Calculations on CuInMg4 (1 0 0) (C2/c) (7.6-Å-thick slab) with WC yield a calculated band gap of 0.00 eV.

Calculations on Ag2BaSe2SiTe2 (1 0 0) (C2) (11.0-Å-thick slab) with DFT-HSE06 (remark: doubtful: the cells may differ in a second way, such as a distortion that only some of them made, so their differences needn't come from the stated change) yield a calculated band gap of 2.03 eV.

With DFT-r2SCAN, we obtain for FO4Rb3 (1 0 0) (I4/mmm) (6.1-Å-thick slab) a calculated band gap of 0.00 eV.

Calculations on InLa2Zn2 (P4/mbm) with DFT-HSE06 yield a calculated band gap of 0.00 eV.